Computed values

hydroxylated (101) face of α-cristobalite SiO₂ with 4.9 OH nm⁻² present as single silanols, band of the Si-O stretch of OH bonded to Ga and Si (mixed with the Si-O stretch of OH bonded to Hf and Si; one mode per cell) at the reacting site after the step Ga-O-H* + HfCl4 → Ga-O-HfCl3* + HCl (earlier: GaMe3 binds at O-H and loses Me as CH4, then H2O replaces the grafted group's Me with OH, releasing CH4 (twice)), in-plane cell area of 1.6 nm² by r²SCAN+rVV10 (remark: not checked against measurements; the product may have lower forms) -> infrared intensity (per cell, field normal to the surface) 9.0 km/mol